Simulation summary

crystal, symmetry, system, method, remark, result
hydroxyl-terminated bixbyite In2O3(111) with 3.4 bridging OH groups per square nanometer, -, "surface In atom (bonded to 5 O, and to O of the adsorbate; 1.7 Å below the adsorbate-free surface's top heavy atom; one of 3 alike) beside the adsorbed product of the step OH* + MeSO3H → O3SMe* + H2O, 0.56 nm⁻² coverage", HSE06 ΔSCF on r²SCAN+rVV10 geometries, "its lab check passed, but had no case like this; its calibration, in a metal, may not carry over; the product may have lower forms", In 3d5/2 XPS binding energy referred to the vacuum level of the surface before adsorption and calibrated to a single measured peak 448.64 eV
"hydroxylated monoclinic HfO2(-111) surface (2.3 terminal OH/nm², 2.3 bridging OH/nm²)", -, "N atom (in FN; bonded to F, and to O of the surface) of reacted NF3 (split into FN (on O) and 2 × F (on Hf)), 0.76 nm⁻² coverage", r²SCAN+rVV10, other products may be lower, interatomic distance between bonded N and F atoms 1.47 angstrom; length of the N-O bond to the substrate 1.15 angstrom; perpendicular height above the outermost heavy atom of the adsorbate-free substrate 1.3 angstrom
HfZrO4, Pc, "Ga on Hf's site next to interstitial H, polar orthorhombic phase, Hf and Zr in alternate (001) planes, charge -2, atom: O with 1 Ga at 1.97 Å, 2 Zr at 2.16 to 2.58 Å and 1 Hf at 2.28 Å, 2.0 Å from the defect", r²SCAN ΔSCF, such values missed their lab check, oxygen 1s core-electron binding energy minus its value at the same site in the defect-free lattice -0.48 eV; ΔEB(O 1s) relative to the perfect-crystal O site average -0.70 eV; initial-state contribution to the O 1s core-level shift relative to the same site in the perfect crystal -0.25 eV; core-hole screening component of the oxygen 1s XPS chemical shift vs. the same crystallographic site in the defect-free crystal -0.23 eV
phosphorus at the Σ3 (111) coherent twin boundary with a [1-10] tilt axis in fcc iridium, -, solute coverage of 1.3 nm⁻², DFT-PBEsol, the same calculation in r2SCAN missed its lab check, "segregation energy at the most stable site, relative to the most stable site in bulk Ir (negative = bound) -0.20 eV"
amorphous ternary oxide containing gallium and zinc in a mole ratio of 1 to 1, -, "O atom (neighbours Ga at 1.83 Å (which has 3 O), Ga at 1.90 Å (4 O), Zn at 2.14 Å (5 O); 2.95 Å from the defect) at an O vacancy (charge +1; the missing O was bonded to 2 Ga and 1 Zn; nearest metals Ga at 1.9 Å, Zn at 1.9 Å, Ga at 2.5 Å, Zn at 3.0 Å and Ga at 3.4 Å)", HSE06 on r²SCAN geometries, not checked against measurements; a learned potential made the glass; this form is never the stable one in HSE06, isotropic ¹⁷O hyperfine constant a_iso -34.9 MHz; smallest-magnitude principal value of the ¹⁷O hyperfine tensor -21.2 MHz; intermediate-magnitude principal value of the ¹⁷O hyperfine tensor -21.5 MHz; ¹⁷O HFC tensor principal value of greatest magnitude -62.0 MHz
elementary step PtI2* → PtI* + I* on the Si-terminated (011) surface of PtSi (axes b < a < c), -, -, harmonic transition-state theory on optB88-vdW//rev-vdW-DF2, the same calculation in rev-vdW-DF2 missed its lab check on barriers, "log10 k_fwd (s⁻¹) at 200 °C 9.7; log10 k_fwd (s⁻¹) at 300 °C 10.2; log10 k_fwd (s⁻¹) at 400 °C 10.6; log10 of the site-normalized backward rate constant in s⁻¹ at unit coverages, 300 °C 9.6"
amorphous In-Ga-Zn oxide (In:Ga:Zn = 2:2:1), -, "O atom (neighbours Zn at 1.95 Å (which has 4 O), In at 2.11 Å (5 O), In at 2.16 Å (6 O), In at 2.24 Å (6 O)), defect-free, quenched sample 3, 1 eV broadening, energy scale calibrated to ZnO's measured peak", LAK with a full core hole on r²SCAN geometries, such values missed their lab check; a learned potential made the glass, "E_onset (O K-edge, σ = 0.25 Mb) 531.82 eV; O K-edge XAS centroid (528–548 eV) 538.59 eV; E_peak (O K-edge XAS, peak 1 of 5) 533.5 eV; hν at the 2nd of 5 O K-edge absorption maxima 535.2 eV; position of the 3rd of 5 oxygen K-edge X-ray absorption peaks 538.7 eV; energy of the 4th of 5 peaks in the oxygen K-edge X-ray absorption spectrum 543.9 eV"
solution-phase process HF + [Si(O)(OH)2(OSiH3)]⁻ → SiH3(OH) + [Si(O)F(OH)2]⁻ (solvent: water), -, "1 M undissociated species in pure water, implicit solvent only", LC-ωPBE-D3(BJ)/SMD//B3LYP-D4, checked against only a few measurements; the continuum hydrates HF too weakly; continuum solvation is poor at so high a charge, Gibbs free energy of reaction at 25 °C -41.3 kJ/mol